We ran r2SCAN meta-GGA on titanium aluminide (space group P4/mmm, No. 123) (L1_0 phase at a negative pressure of −2 GPa held constant, pulled along [001], all other stresses relaxed, stress and strain referred to the dilated cell) and found that its σ_true (tension, ε = 1%) is 1.29 GPa and its σ_true (tension, ε = 2.5%) is 3.21 GPa.

We ran RPBE on tungsten (space group Pm-3n, No. 223) (A15 phase, under uniaxial tensile stress along [111]) and found that its σ_true (tension, ε = 30%) is 27.9 GPa, its σ_true (tension, ε = 32.5%) is 28.3 GPa, its σ_true (tension, ε = 35%) is 28.5 GPa, its σ_true (tension, ε = 37.5%) is 28.4 GPa, its σ_true (tension, ε = 40%) is 28.0 GPa and its σ_true (tension, ε = 42.5%) is 27.5 GPa.

We ran DFT (PBEsol) on an ordered alloy with Co on 1 of 8 Ti sites in TiN (space group Fm-3m) (neutral Ti7CoN8 cell of symmetry Fm-3m, in tension along [100], other stresses relaxed) and found that its σ_true (tension, ε = 1%) is 5.01 GPa, its σ_true (tension, ε = 2.5%) is 11.6 GPa, its σ_true (tension, ε = 5%) is 20.2 GPa, its σ_true (tension, ε = 7.5%) is 26.3 GPa, its σ_true (tension, ε = 10%) is 29.8 GPa and its σ_true (tension, ε = 11.2%) is 30.6 GPa.

We ran DFT (PBEsol) on ordered Te-for-P substitution (1 per 8 P sites) in indium phosphide (space group F-43m, No. 216) (In8P7Te (F-43m), uncharged cell, stretched in the [111] direction with all other strains free to relax) and found that its σ_true (tension, ε = 15%) is 9.57 GPa, its σ_true (tension, ε = 17.5%) is 9.89 GPa, its σ_true (tension, ε = 18.8%) is 9.69 GPa and its σ_true (tension, ε = 20%) is 9.10 GPa.

We ran r2SCAN meta-GGA on silicon (space group P6_3/mmc, No. 194) (hexagonal-diamond structure, in tension along [2-1-10], other stresses relaxed) and found that its σ_true (tension, ε = 15%) is 18.6 GPa, its σ_true (tension, ε = 17.5%) is 20.3 GPa, its σ_true (tension, ε = 20%) is 21.6 GPa, its σ_true (tension, ε = 22.5%) is 22.1 GPa, its σ_true (tension, ε = 25%) is 22.3 GPa and its σ_true (tension, ε = 25.6%) is 22.2 GPa.

We ran RPBE on aluminum arsenide (space group F-43m, No. 216) (stretched along [100] with all other stress components relaxed to a constant 2 GPa hydrostatic tension, stress and strain in excess of their hydrostatic values) and found that its σ_true (tension, ε = 15%) is 11.6 GPa, its σ_true (tension, ε = 17.5%) is 13.4 GPa, its σ_true (tension, ε = 20%) is 14.9 GPa, its σ_true (tension, ε = 22.5%) is 16.3 GPa, its σ_true (tension, ε = 25%) is 17.3 GPa and its σ_true (tension, ε = 27.5%) is 18.1 GPa.

When zinc sulfide (space group F-43m, No. 216) (tensile axis ∥ [111], all other σij = 0) is calculated with RPBE, the σ_true (tension, ε = 12.5%) is 8.47 GPa and the σ_true (tension, ε = 15%) is 6.68 GPa.

We ran DFT (PBEsol) on GaSb (space group F-43m) (in tension along [210], other stresses relaxed) and found that its σ_true (tension, ε = 1%) is 0.71 GPa, its σ_true (tension, ε = 2.5%) is 1.75 GPa, its σ_true (tension, ε = 5%) is 3.37 GPa, its σ_true (tension, ε = 7.5%) is 4.84 GPa, its σ_true (tension, ε = 10%) is 6.14 GPa and its σ_true (tension, ε = 12.5%) is 7.19 GPa.

We ran r2SCAN meta-GGA on sodium chloride (space group Fm-3m, No. 225) (tensile axis ∥ [110], all other σij = 0) (remark: past the first instability in r2SCAN) and found that its σ_true (tension, ε = 22.5%) is 5.37 GPa, its σ_true (tension, ε = 25%) is 5.59 GPa, its σ_true (tension, ε = 25.6%) is 5.63 GPa, its σ_true (tension, ε = 26.2%) is 5.66 GPa, its σ_true (tension, ε = 27.5%) is 5.70 GPa and its σ_true (tension, ε = 28.1%) is 5.72 GPa.

When Hf (space group P63/mmc) (in tension along [2-1-10], other stresses relaxed) is calculated with DFT (PBEsol), the σ_true (tension, ε = 6.8%) is 5.19 GPa and the σ_true (tension, ε = 7.5%) is 5.10 GPa.

We ran optB88-vdW on BN (space group P63/mmc) (layered hexagonal structure, in tension along [2-1-10], other stresses relaxed) (remark: past the first instability in r2SCAN+rVV10) and found that its σ_true (tension, ε = 40%) is 106.5 GPa and its σ_true (tension, ε = 42.5%) is 105.2 GPa.

When titanium disilicide (space group P6_222, No. 180) (C40 phase, under uniaxial tensile stress along [2-1-10]) is calculated with DFT (PBEsol), the σ_true (tension, ε = 15%) is 26.6 GPa, the σ_true (tension, ε = 16.1%) is 26.7 GPa, the σ_true (tension, ε = 17.5%) is 26.5 GPa and the σ_true (tension, ε = 20%) is 25.8 GPa.

When cadmium sulfide (space group F-43m, No. 216) (tensile axis ∥ [100], all other σij = 0) is calculated with r2SCAN meta-GGA (remark: past the first instability in r2SCAN), the σ_true (tension, ε = 55%) is 24.0 GPa and the σ_true (tension, ε = 57.5%) is 22.4 GPa.

When tantalum carbide (space group Fm-3m, No. 225) (tensile axis ∥ [100], all other σij = 0) is calculated with DFT (PBEsol) (remark: past the first instability in r2SCAN), the σ_true (tension, ε = 5%) is 28.2 GPa.

We ran optB88-vdW on molybdenum disulfide (space group P6_3/mmc, No. 194) (polytype 2H, tensile axis [10-10], other σij = 0) and found that its σ_true (tension, ε = 15%) is 19.6 GPa, its σ_true (tension, ε = 17.5%) is 21.3 GPa, its σ_true (tension, ε = 20%) is 22.6 GPa, its σ_true (tension, ε = 22.5%) is 23.6 GPa, its σ_true (tension, ε = 25%) is 24.1 GPa and its σ_true (tension, ε = 27.5%) is 24.0 GPa.

When nickel (space group Fm-3m, No. 225) (tensile axis ∥ [100], all other σij = 0) is calculated with DFT (PBEsol), the σ_true (tension, ε = 1%) is 1.93 GPa, the σ_true (tension, ε = 2.5%) is 4.96 GPa, the σ_true (tension, ε = 5%) is 10.0 GPa, the σ_true (tension, ε = 7.5%) is 14.9 GPa, the σ_true (tension, ε = 10%) is 19.5 GPa and the σ_true (tension, ε = 12.5%) is 23.6 GPa.

When cadmium telluride (space group F-43m, No. 216) (one-dimensional strain normal to (110), laterally clamped) is calculated with DFT (PBEsol) (remark: past the first instability in r2SCAN), the σ_true (tension, ε = 18%) is 6.98 GPa, the σ_true (tension, ε = 21%) is 7.17 GPa, the σ_true (tension, ε = 24%) is 7.14 GPa and the σ_true (tension, ε = 27%) is 6.93 GPa.

When RuO2 (space group P42/mnm) (rutile-type structure, in tension along [100], other stresses relaxed) is calculated with RPBE (remark: past the first instability in r2SCAN), the σ_true (tension, ε = 17.5%) is 28.8 GPa, the σ_true (tension, ε = 20%) is 32.4 GPa, the σ_true (tension, ε = 22.5%) is 35.0 GPa, the σ_true (tension, ε = 25%) is 35.7 GPa and the σ_true (tension, ε = 27.5%) is 34.8 GPa.

When antimony telluride (space group R-3m, No. 166) (tetradymite structure, uniaxial tension along [0001], other stresses relaxed) is calculated with r²SCAN+rVV10, the σ_true (tension, ε = 1%) is 0.25 GPa, the σ_true (tension, ε = 2.5%) is 0.57 GPa, the σ_true (tension, ε = 5%) is 0.97 GPa, the σ_true (tension, ε = 7.5%) is 1.19 GPa, the σ_true (tension, ε = 8.8%) is 1.26 GPa and the σ_true (tension, ε = 10%) is 1.25 GPa.

When gallium nitride (space group F-43m, No. 216) (tensile axis ∥ [110], all other σij = 0) is calculated with r2SCAN meta-GGA, the σ_true (tension, ε = 1%) is 2.91 GPa, the σ_true (tension, ε = 2.5%) is 7.01 GPa, the σ_true (tension, ε = 5%) is 13.0 GPa, the σ_true (tension, ε = 7.5%) is 18.3 GPa, the σ_true (tension, ε = 10%) is 22.7 GPa and the σ_true (tension, ε = 12.5%) is 26.4 GPa.

When ruthenium (space group Fm-3m, No. 225) (stretched along [111] with all other stress components relaxed to a constant 2 GPa hydrostatic tension, stress and strain in excess of their hydrostatic values) is calculated with r2SCAN meta-GGA (remark: past the first instability in r2SCAN), the σ_true (tension, ε = 20%) is 50.3 GPa and the σ_true (tension, ε = 22.5%) is 49.2 GPa.

When boron arsenide (space group F-43m, No. 216) (stretched along [100] with all other stress components relaxed to a constant 2 GPa hydrostatic tension, stress and strain in excess of their hydrostatic values) is calculated with DFT (PBEsol), the σ_true (tension, ε = 15%) is 33.6 GPa, the σ_true (tension, ε = 17.5%) is 37.9 GPa, the σ_true (tension, ε = 20%) is 41.5 GPa, the σ_true (tension, ε = 22.5%) is 44.3 GPa, the σ_true (tension, ε = 25%) is 46.2 GPa and the σ_true (tension, ε = 27.5%) is 47.4 GPa.

We ran r2SCAN meta-GGA on palladium silicide (space group P-62m, No. 189) (Fe2P-type, uniaxial tension along [0001], other stress components relaxed) (remark: past the first instability in r2SCAN) and found that its σ_true (tension, ε = 12.5%) is 10.5 GPa, its σ_true (tension, ε = 15%) is 12.7 GPa, its σ_true (tension, ε = 17.5%) is 14.9 GPa, its σ_true (tension, ε = 20%) is 16.9 GPa, its σ_true (tension, ε = 22.5%) is 18.7 GPa and its σ_true (tension, ε = 25%) is 20.1 GPa.

We ran r2SCAN meta-GGA on platinum dialuminide (space group Fm-3m, No. 225) (CaF2-type, uniaxial tensile stress along [111] superimposed on a fixed hydrostatic pressure of 4 GPa, other stresses relaxed, stress and strain measured from the pressurized state) (remark: past the first instability in r2SCAN) and found that its σ_true (tension, ε = 15%) is 14.6 GPa, its σ_true (tension, ε = 17.5%) is 16.1 GPa, its σ_true (tension, ε = 20%) is 17.0 GPa, its σ_true (tension, ε = 22.5%) is 18.4 GPa, its σ_true (tension, ε = 25%) is 19.8 GPa and its σ_true (tension, ε = 27.5%) is 20.9 GPa.

We ran RPBE on Al3Sc (space group Pm-3m) (L12 structure, in uniaxial strain normal to (111), lateral lattice held) and found that its σ_true (tension, ε = 1.2%) is 2.02 GPa, its σ_true (tension, ε = 3%) is 4.62 GPa, its σ_true (tension, ε = 6%) is 7.96 GPa, its σ_true (tension, ε = 9%) is 10.3 GPa, its σ_true (tension, ε = 12%) is 12.0 GPa and its σ_true (tension, ε = 15%) is 12.9 GPa.

We ran DFT (PBEsol) on zirconium nitride (space group Fm-3m, No. 225) (stretched along [100] with all other stress components relaxed to a constant 2 GPa hydrostatic tension, stress and strain in excess of their hydrostatic values) (remark: past the first instability in r2SCAN) and found that its σ_true (tension, ε = 10%) is 29.4 GPa, its σ_true (tension, ε = 12.5%) is 30.0 GPa and its σ_true (tension, ε = 15%) is 29.1 GPa.

We ran r2SCAN meta-GGA on NiSi (space group Pnma) (MnP-type structure, axes b < a < c, in uniaxial strain normal to (001), lateral lattice held) (remark: the structure may change to another form before the highest stress; not well converged with the k-mesh, so an early peak may not be real; past the first instability in r2SCAN) and found that its σ_true (tension, ε = 30%) is 29.2 GPa, its σ_true (tension, ε = 33%) is 29.5 GPa, its σ_true (tension, ε = 34.5%) is 29.1 GPa and its σ_true (tension, ε = 36%) is 13.4 GPa.

We ran RPBE on silicon carbide (space group F-43m, No. 216) (one-dimensional strain normal to (111), laterally clamped) and found that its σ_true (tension, ε = 16.5%) is 41.8 GPa and its σ_true (tension, ε = 18%) is 39.4 GPa.

We ran DFT (PBEsol) on osmium (space group P6_3/mmc, No. 194) (tensile axis ∥ [10-10], all other σij = 0) and found that its σ_true (tension, ε = 1%) is 6.66 GPa, its σ_true (tension, ε = 2.5%) is 15.7 GPa, its σ_true (tension, ε = 5%) is 28.5 GPa, its σ_true (tension, ε = 7.5%) is 38.6 GPa, its σ_true (tension, ε = 10%) is 46.2 GPa and its σ_true (tension, ε = 12.5%) is 51.2 GPa.

When ordered Al-for-Cu substitution (1 per 16 Cu sites) in copper (space group Fm-3m, No. 225) (neutral Cu15Al cell with Im-3m symmetry, [110] tension, lateral contraction and shears free to relax) is calculated with RPBE, the σ_true (tension, ε = 8.8%) is 4.07 GPa and the σ_true (tension, ε = 10%) is 3.58 GPa.

We ran RPBE on niobium carbide (space group Fm-3m, No. 225) (tensile axis ∥ [110], all other σij = 0) (remark: past the first instability in r2SCAN) and found that its σ_true (tension, ε = 10%) is 34.1 GPa, its σ_true (tension, ε = 12.5%) is 39.1 GPa, its σ_true (tension, ε = 15%) is 42.3 GPa, its σ_true (tension, ε = 17.5%) is 44.0 GPa, its σ_true (tension, ε = 20%) is 45.2 GPa and its σ_true (tension, ε = 22.5%) is 46.5 GPa.

When palladium monosilicide (space group Pnma, No. 62) (isostructural with MnP, axes chosen so that b < a < c, pulled parallel to [100], only the axial stress nonzero) is calculated with RPBE, the σ_true (tension, ε = 1%) is 1.28 GPa, the σ_true (tension, ε = 2.5%) is 2.37 GPa, the σ_true (tension, ε = 5%) is 5.18 GPa, the σ_true (tension, ε = 7.5%) is 7.00 GPa, the σ_true (tension, ε = 10%) is 8.54 GPa and the σ_true (tension, ε = 12.5%) is 10.1 GPa.